Simulation summary

With HSE06 hybrid DFT, we obtain for the (001) surface of Ti5O2 (C2/c) (5.4 Å film) a calculated electronic band gap of 0.0 eV.

Calculations on Ta substituting for Nb (site 2 of 2) in HfNb2Mo3N6 (P312) (1 in 6) with WC yield a DOS within ~0.4 eV of EF of 0.377 states/eV per atom.

With r2SCAN meta-GGA, we obtain for a (101) slab of tetragonal TaRh (P4/mmm) (9.1 Å film) (remark: doubtful: the cells may differ in a second way, such as a distortion that only some of them made, so their differences needn't come from the stated change) a film thickness (nucleus to nucleus) of 6.754 Å and a shortest interatomic distance of 2.661 Å.

With r2SCAN meta-GGA, we obtain for substitutional silver on the platinum site (AgPt) in tetragonal SrMg2PtSi (I4mm) (1 in 5) a DOS within ~0.4 eV of EF of 0.381 states/eV per atom.

Calculations on a neutral indium antisite on the antimony site (InSb) (next to 2 Ga and 2 In) in monoclinic InGaAsSb (Cm) (36-atom cell, from the pure elements) with GAM (remark: doubtful: it includes the strain energy of another functional's geometry) yield an E_form of 1.6 eV.

Calculations on a (010) slab of orthorhombic Fr4RbBr5 (Immm) (10.9 Å film) with GGA-PBEsol yield an EA of 1.7 eV.

With GGA-PBEsol, we obtain for Mg substituting for In (next to 2 As and 2 P) in In3PAsSb (P-4m2) (1 in 12) a substitution energy of -0.1 eV.

With HSE06 hybrid DFT, we obtain for a (010) slab of orthorhombic NbW2 (Cmmm) (13.5 Å film) an E_vac − EF of 4.7 eV.